First-principles data

1. gas-phase reaction GaH2(OiPr) → GaH + iPrOH: transition-state theory on CCSD(T)//PBE0-D3(BJ) (remark: not checked against measurements) log10 of the high-pressure rate constant in s⁻¹ (200 °C) -12.4, log10 of the high-pressure rate constant in s⁻¹ (300 °C) -7.8, log10 of the high-pressure rate constant in s⁻¹ (400 °C) -4.6
2. gas-phase reaction GeH3(vinyl) → GeH4 + C2H2: transition-state theory on CCSD(T)//PBE0-D3(BJ) (remark: not checked against measurements) log10 of the high-pressure rate constant in s⁻¹ (200 °C) -29.5, log10 of the high-pressure rate constant in s⁻¹ (300 °C) -21.9, log10 of the high-pressure rate constant in s⁻¹ (400 °C) -16.5
3. gas-phase reaction AlH2(NHtBu) → AlH + tBuNH2: transition-state theory on PBE0-D3(BJ) (remark: not checked against measurements) log10 of the high-pressure rate constant in s⁻¹ (200 °C) -16.3, log10 of the high-pressure rate constant in s⁻¹ (300 °C) -11.1, log10 of the high-pressure rate constant in s⁻¹ (400 °C) -7.4
4. gas-phase reaction SeHF → Se + HF: transition-state theory on PBE0-D3(BJ) (remark: not checked against measurements; the products need a change of spin) log10 of the high-pressure rate constant in s⁻¹ (200 °C) -8.7, log10 of the high-pressure rate constant in s⁻¹ (300 °C) -4.8, log10 of the high-pressure rate constant in s⁻¹ (400 °C) -2.1
5. gas-phase reaction Sn(tBu)(NMe2)3 → SnH(NMe2)3 + Me2C=CH2: transition-state theory on ωB97M(2)//PBE0-D3(BJ) (remark: not checked against measurements) log10 of the high-pressure rate constant in s⁻¹ (200 °C) -21.1, log10 of the high-pressure rate constant in s⁻¹ (300 °C) -15.1, log10 of the high-pressure rate constant in s⁻¹ (400 °C) -10.8
6. the gas-phase reaction BMe2(NEt2) → BHMe2 + EtN=CHMe: transition-state theory on ωB97M(2)//PBE0-D3(BJ) (remark: not checked against measurements) log10 of the high-pressure rate constant in s⁻¹ (200 °C) -12.8, log10 of the high-pressure rate constant in s⁻¹ (300 °C) -8.2, log10 of the high-pressure rate constant in s⁻¹ (400 °C) -4.9
7. the gas-phase reaction Al(NEtMe)3 → AlH(NEtMe)2 + MeN=CHMe: transition-state theory on PBE0-D3(BJ) (remark: not checked against measurements; the saddle lies below the separated products) log10 of the high-pressure rate constant in s⁻¹ (200 °C) -3.6, log10 of the high-pressure rate constant in s⁻¹ (300 °C) -0.7, log10 of the high-pressure rate constant in s⁻¹ (400 °C) 1.3
8. gas-phase reaction InCl2(StBu) → InCl2(SH) + Me2C=CH2: transition-state theory on PBE0-D3(BJ) (remark: not checked against measurements) log10 of the high-pressure rate constant in s⁻¹ (200 °C) -6.9, log10 of the high-pressure rate constant in s⁻¹ (300 °C) -3.1, log10 of the high-pressure rate constant in s⁻¹ (400 °C) -0.5
9. the gas-phase reaction In(OiPr)3 → InH(OiPr)2 + Me2CO: transition-state theory on r²SCAN-D4//PBE0-D3(BJ) (remark: not checked against measurements) log10 of the high-pressure rate constant in s⁻¹ (200 °C) 1.9, log10 of the high-pressure rate constant in s⁻¹ (300 °C) 4.1, log10 of the high-pressure rate constant in s⁻¹ (400 °C) 5.7
10. gas-phase reaction Hf(NHiPr)(NMe2)3 → HfH(NMe2)3 + HN=CMe2: transition-state theory on PBE0-D3(BJ) (remark: not checked against measurements; the saddle lies below the separated products) log10 of the high-pressure rate constant in s⁻¹ (200 °C) -4.4, log10 of the high-pressure rate constant in s⁻¹ (300 °C) -1.4, log10 of the high-pressure rate constant in s⁻¹ (400 °C) 0.8
11. the gas-phase reaction Zn(vinyl)Cl → ZnHCl + C2H2: transition-state theory on ωB97M(2)//PBE0-D3(BJ) (remark: not checked against measurements) log10 of the high-pressure rate constant in s⁻¹ (200 °C) -15.4, log10 of the high-pressure rate constant in s⁻¹ (300 °C) -10.3, log10 of the high-pressure rate constant in s⁻¹ (400 °C) -6.7
12. gas-phase reaction Ge(iBu)Cl3 → GeHCl3 + Me2C=CH2: transition-state theory on r²SCAN-D4//PBE0-D3(BJ) (remark: not checked against measurements) log10 of the high-pressure rate constant in s⁻¹ (200 °C) -18.3, log10 of the high-pressure rate constant in s⁻¹ (300 °C) -12.8, log10 of the high-pressure rate constant in s⁻¹ (400 °C) -9.0